Ba- and Nb-codoped o-ZrO$_{2}$ (Pca2₁), Ba at 3.12% and Nb at 6.25% of the cation sublattice, no applied stress, one quasirandom Zr$_{29}$Nb$_{2}$BaO$_{64}$ supercell, single-domain homogeneous reversal, Pbcm-mediated, O crossing from one side of the cation planes to the other / PBEsol (remark: the same calculation in r2SCAN+rVV10 missed its lab check; real films switch at far lower fields) / intrinsic coercive field from the maximum slope of the switching path, forward: 14.1 MV/cm / intrinsic coercive field from the maximum slope of the switching path, backward: 14.8 MV/cm